| Formula | Case | Theory | Remark | Result |
|---|---|---|---|---|
| ZrO2:Al (Pca2₁, 6.25% cation-site substitution, 1.56% of O sites vacant for charge balance) | (001) thin film under -2% biaxial strain, one quasirandom Zr30Al2O63 supercell | LDA | not checked against measurements | mean strain-clamped static permittivity, electronic plus ionic 25.8; static relative permittivity εr along the film normal at constant strain 32.0; mean electronic dielectric constant 5.39; static dielectric constant along the long a axis at fixed strain 20.3; low-frequency dielectric constant along [010], clamped cell 25.1; εcc(0) at fixed strain, c being the polar axis 32.0 |
| HfO2:Ba (Pca2₁, 3.12% cation-site substitution, 1.56% of O sites vacant for charge balance) | (001) thin film under -3% biaxial strain, one quasirandom Hf31BaO63 supercell | r²SCAN | not checked against measurements | mean strain-clamped static permittivity, electronic plus ionic 19.8; static relative permittivity εr along the film normal at constant strain 21.9; mean electronic dielectric constant 4.72; static dielectric constant along the long a axis at fixed strain 17.7; low-frequency dielectric constant along [010], clamped cell 19.9; εcc(0) at fixed strain, c being the polar axis 21.9 |
| Pca2₁ HfO2 with 6.25% Ti on the cation sites | (111) thin film under +1% biaxial strain, one quasirandom Hf30Ti2O64 supercell | LDA | not checked against measurements | mean strain-clamped static permittivity, electronic plus ionic 24.1; static relative permittivity εr along the film normal at constant strain 22.9; mean electronic dielectric constant 5.31; static dielectric constant along the long a axis at fixed strain 21.2; low-frequency dielectric constant along [010], clamped cell 27.0; εcc(0) at fixed strain, c being the polar axis 24.1 |
| t-phase HfO2 (P42/nmc) with 6.25% Sr (cation-site basis) and 3.12% compensating O vacancies (O-site basis) | relaxed lattice parameters and positions (zero stress), one Hf30Sr2O62 SQS, no configurational averaging | r2SCAN+rVV10 | this method missed its lab check; the tetragonal cell is distorted, and is tetragonal only on average; linear only in small fields | mean strain-clamped static permittivity, electronic plus ionic 33.6; lowest principal clamped static permittivity ε^S 26.2; ε2^S (static, ε1^S ≤ ε2^S ≤ ε3^S, principal values) 29.2; highest principal static k value at fixed strain 45.3 |
| polar orthorhombic (Pca21) ZrO2 with La on 12.5% of the cation sites and compensating vacancies on 3.12% of the O sites | (001) film at 0% biaxial strain, one quasi-random Zr28La4O62 cell | PBEsol | not checked against measurements; the polar phase is strongly distorted | mean strain-clamped static permittivity, electronic plus ionic 32.1; static relative permittivity εr along the film normal at constant strain 38.3; mean electronic dielectric constant 5.39; static dielectric constant along the long a axis at fixed strain 25.0; low-frequency dielectric constant along [010], clamped cell 32.9; εcc(0) at fixed strain, c being the polar axis 38.3 |
| P42/nmc tetragonal Hf0.5Zr0.5O2 containing 6.25% titanium on the metal sites | relaxed lattice parameters and positions (zero stress), one Hf15Zr15Ti2O64 SQS, no configurational averaging | r²SCAN | the same calculation in r2SCAN+rVV10 missed its lab check; the tetragonal cell is distorted, and is tetragonal only on average; the cell is held, and may deform if free; functionals disagree widely | mean strain-clamped static permittivity, electronic plus ionic 39.8; lowest principal clamped static permittivity ε^S 17.9; ε2^S (static, ε1^S ≤ ε2^S ≤ ε3^S, principal values) 47.0; highest principal static k value at fixed strain 54.7 |
| polar orthorhombic (Pca21) HfO2 with In on 6.25% of the cation sites and Nb on 6.25% of the cation sites | stress-free, one quasi-random Hf28In2Nb2O64 cell | r2SCAN+rVV10 | - | mean strain-clamped static permittivity, electronic plus ionic 21.8; static dielectric constant along the long a axis at fixed strain 19.4; low-frequency dielectric constant along [010], clamped cell 23.7; εcc(0) at fixed strain, c being the polar axis 22.3 |
| tetragonal (P42/nmc) HfO2 with Lu on 18.8% of the cation sites and compensating vacancies on 4.69% of the O sites | stress-free, one quasi-random Hf26Lu6O61 cell | HSE06 | the same calculation in r2SCAN+rVV10 missed its lab check; the tetragonal cell is distorted, and is tetragonal only on average; nearer to cubic than to tetragonal | mean strain-clamped static permittivity, electronic plus ionic 26.8; lowest principal clamped static permittivity ε^S 23.6; ε2^S (static, ε1^S ≤ ε2^S ≤ ε3^S, principal values) 28.0; highest principal static k value at fixed strain 28.8 |
| HfO2:Lu (Pca2₁, 6.25% cation-site substitution, 1.56% of O sites vacant for charge balance) | relaxed lattice parameters and positions (zero stress), one Hf30Lu2O63 SQS, no configurational averaging | LDA | - | mean strain-clamped static permittivity, electronic plus ionic 20.9; static dielectric constant along the long a axis at fixed strain 18.7; low-frequency dielectric constant along [010], clamped cell 22.7; εcc(0) at fixed strain, c being the polar axis 21.3 |
| HfO2 (polar orthorhombic, No. 29) doped with Ba and Mo on 6.25% and 6.25% of the cation sites respectively | relaxed lattice parameters and positions (zero stress), one Hf28Ba2Mo2O64 SQS, no configurational averaging | r²SCAN | - | mean strain-clamped static permittivity, electronic plus ionic 31.1; static dielectric constant along the long a axis at fixed strain 22.1; low-frequency dielectric constant along [010], clamped cell 34.1; εcc(0) at fixed strain, c being the polar axis 37.2 |
| polar orthorhombic (Pca21) HfO2 with Te on 6.25% of the cation sites | stress-free, one quasi-random Hf30Te2O64 cell | r²SCAN | - | mean strain-clamped static permittivity, electronic plus ionic 22.9; static dielectric constant along the long a axis at fixed strain 21.1; low-frequency dielectric constant along [010], clamped cell 24.9; εcc(0) at fixed strain, c being the polar axis 22.7 |
| t-phase Hf0.5Zr0.5O2 (P42/nmc) with 6.25% Ga (cation-site basis) and 1.56% compensating O vacancies (O-site basis) | εxx = εyy = +1% referred to the polar phase's (001) plane, this phase's own lowest-energy orientation, one SQS realization, Hf15Zr15Ga2O63 | LDA | the same calculation in r2SCAN+rVV10 missed its lab check; the tetragonal cell is distorted, and is tetragonal only on average | mean strain-clamped static permittivity, electronic plus ionic 39.1; static κ normal to the film at fixed strain, in-plane fourfold axis 38.6; lowest principal clamped static permittivity ε^S 19.7; ε2^S (static, ε1^S ≤ ε2^S ≤ ε3^S, principal values) 38.3; highest principal static k value at fixed strain 59.4 |